1. HfTaV2S8 in No. 10, ultrathin sheet, 2L: PBEsol+DMFT largest lasting magnetic moment of any d shell in the paramagnetic regime 1.193 Bohr magnetons, instantaneous d-shell moment (maximum over sites) 2.039 Bohr magnetons, mass enhancement factor 2.092
2. FeGa in No. 166, Cu replacing Fe (site 1 of 3), 1 out of 13: PBEsol+DMFT largest lasting magnetic moment of any d shell in the paramagnetic regime 1.642 Bohr magnetons, instantaneous d-shell moment (maximum over sites) 2.243 Bohr magnetons
3. half-Heusler TiIrAs in No. 216: PBEsol+DMFT largest lasting magnetic moment of any d shell in the paramagnetic regime 0.000 Bohr magnetons, instantaneous d-shell moment (maximum over sites) 1.539 Bohr magnetons
4. Fe23RuSi4 in No. 160: PBEsol+DMFT largest lasting magnetic moment of any d shell in the paramagnetic regime 2.313 Bohr magnetons, instantaneous d-shell moment (maximum over sites) 2.605 Bohr magnetons
5. PbPdO2 in Imma, neutral Pb-on-Pd antisite, 32-atom cell: PBEsol+DMFT largest lasting magnetic moment of any d shell in the paramagnetic regime 0.026 Bohr magnetons, instantaneous d-shell moment (maximum over sites) 0.880 Bohr magnetons
6. cubic perovskite SrFeO3 in No. 221: PBEsol+DMFT largest lasting magnetic moment of any d shell in the paramagnetic regime 3.657 Bohr magnetons, instantaneous d-shell moment (maximum over sites) 3.829 Bohr magnetons
7. V5S8 in C2/m: PBEsol+DMFT largest lasting magnetic moment of any d shell in the paramagnetic regime 2.100 Bohr magnetons, instantaneous d-shell moment (maximum over sites) 2.486 Bohr magnetons
8. Rh5Pt2 in No. 139: PBEsol+DMFT largest lasting magnetic moment of any d shell in the paramagnetic regime 0.165 Bohr magnetons, instantaneous d-shell moment (maximum over sites) 1.323 Bohr magnetons